DFT results

At the SG4 level, KRbLi2ZrTe4 (space group P2) shows a volume of 33.9 Å³ per atom.
According to PBEsol, H2K2Pd (space group I4/mmm) has a volume of 20.1 Å³ per atom.
At the HSE06+D3 level, HfS3 (space group P21/m) (+1.5% uniaxial strain along [010]) shows a volume of 20.7 Å³ per atom.
According to MS-PBEl, MoRh2Si (space group P4/mmm) has a volume of 13.5 Å³ per atom.